Computed values

Calculations on CaY4Cu5 (P4/mmm) with DFT-r2SCAN yield a plasma frequency of 4.44 eV, a rms Fermi velocity of 5.23 ×10⁵ m/s, a resistivity times mean free path of 13.5 ×10⁻¹⁶ Ω m², a lowest plasma frequency of 3.35 eV, a highest plasma frequency of 4.89 eV and a resistivity times mean free path along best axis of 11.3 ×10⁻¹⁶ Ω m².

Calculations on dicesium neptunyl tetrachloride (I4/mmm) with r2SCAN+rVV10 yield a site moments (Np) of 0.82 μB and a site moments (O) of -0.04 μB.

With DFT-HSE06, we obtain for CaAl2F8 (C2/c) a calculated band gap of 9.78 eV.

With DFT-r2SCAN, we obtain for LaRhPdSn2 (P21/m) an elastic constant (C11) of 158 GPa, an elastic constant (C12) of 73.7 GPa, an elastic constant (C13) of 102 GPa, an elastic constant (C22) of 147 GPa, an elastic constant (C23) of 98.1 GPa and an elastic constant (C33) of 139 GPa.